Calculated properties

DFT-r2SCAN predicts that melt-quenched amorphous nickel-magnesium-silicon (69 at.% Ni, 12 at.% Mg and 19 at.% Si) (remark: a learned potential made the glass) has a harmonic heat capacity (500 K) of 0.492 J/(g K) and a harmonic heat capacity (600 K) of 0.498 J/(g K). r2SCAN+rVV10 predicts that glassy Ti-Zr-Nb-O (cation ratio Ti:Zr:Nb = 38:33:29) (remark: a learned potential made the glass) has a harmonic heat capacity (500 K) of 0.631 J/(g K) and a harmonic heat capacity (600 K) of 0.654 J/(g K). r2SCAN+rVV10 predicts that amorphous As16Ga10Te74 (remark: a learned potential made the glass) has a harmonic heat capacity (500 K) of 0.218 J/(g K) and a harmonic heat capacity (600 K) of 0.218 J/(g K). r2SCAN+rVV10 gives glassy B-P-Ca-O (cation ratio B:P:Ca = 61:22:17) (remark: a learned potential made the glass) a harmonic heat capacity (500 K) of 1.06 J/(g K) and a harmonic heat capacity (600 K) of 1.14 J/(g K).